- Si2TeS2 (Cc): strained cells' stresses (r2SCAN+rVV10) longitudinal modulus used as AMSET input 21 GPa
- ScInS3 (Cmc21): strained cells' stresses (r2SCAN) longitudinal modulus used as AMSET input 50 GPa
- In2AlSb3 (I-4m2): strained cells' stresses (r2SCAN+rVV10) longitudinal modulus used as AMSET input 83 GPa
- chalcopyrite CuGaTe2 (I-42d), temperature: 300, bands: hse06, carriers: electrons, doping: 19: strained cells' stresses (r2SCAN+rVV10) longitudinal modulus used as AMSET input 96 GPa
- CuAu-type CuGaS2: strained cells' stresses (r2SCAN) longitudinal modulus used as AMSET input 138 GPa
- zinc-blende CdS, temperature: 300, bands: hse06, carriers: holes, doping: 19: strained cells' stresses (r2SCAN+rVV10) longitudinal modulus used as AMSET input 84 GPa
- ordered In0.5Ga0.5N (I-42d): strained cells' stresses (r2SCAN) longitudinal modulus used as AMSET input 271 GPa
- Mg5CdO6 (C2/m): strained cells' stresses (r2SCAN) longitudinal modulus used as AMSET input 305 GPa
- Rb2SiAs2 (Ibam): strained cells' stresses (r2SCAN+rVV10) longitudinal modulus used as AMSET input 36 GPa
- ordered GeSe0.25S0.75 (P-1): strained cells' stresses (r2SCAN+rVV10) longitudinal modulus used as AMSET input 60 GPa
- Ga4Sb2S9 (P-3c1): strained cells' stresses (r2SCAN) longitudinal modulus used as AMSET input 113 GPa
- AgCd2AlS4 (Pmn21), temperature: 600, bands: hse06, carriers: holes, doping: 19: strained cells' stresses (r2SCAN+rVV10) longitudinal modulus used as AMSET input 90 GPa
- PbLu2Te4 (P2/m): strained cells' stresses (r2SCAN+rVV10) longitudinal modulus used as AMSET input 73 GPa
- LaMg2ZnP3 (P63/mmc): strained cells' stresses (r2SCAN) longitudinal modulus used as AMSET input 120 GPa
- BaLaCuTe3 (Pnma): strained cells' stresses (r2SCAN) longitudinal modulus used as AMSET input 59 GPa
- Mg2ZnAs2 (P3m1), temperature: 900, carriers: electrons, doping: 19: strained cells' stresses (r2SCAN+rVV10) longitudinal modulus used as AMSET input 108 GPa
- SrCaPb (Pnma): strained cells' stresses (r2SCAN) longitudinal modulus used as AMSET input 57 GPa
- Sc2Se2S (Fddd), temperature: 600, bands: hse06, carriers: electrons, doping: 19: strained cells' stresses (r2SCAN) longitudinal modulus used as AMSET input 104 GPa
- Ba2Sc2O5 (Ima2), temperature: 300, carriers: electrons, doping: 19: DFT-r2SCAN longitudinal modulus used as AMSET input 175 GPa
- Bi2OSe2 (P4/nmm): strained cells' stresses (r2SCAN+rVV10) longitudinal modulus used as AMSET input 98 GPa
- BiScO3 (C2/c): strained cells' stresses (r2SCAN+rVV10) longitudinal modulus used as AMSET input 189 GPa
- CuHg2AlTe4 (I-4), temperature: 600, bands: hse06, carriers: electrons, doping: 19: strained cells' stresses (r2SCAN+rVV10) longitudinal modulus used as AMSET input 76 GPa
- GaAlTe3 (Cc): strained cells' stresses (r2SCAN+rVV10) longitudinal modulus used as AMSET input 57 GPa
- CdBeTe2 (I-42d): strained cells' stresses (r2SCAN) longitudinal modulus used as AMSET input 81 GPa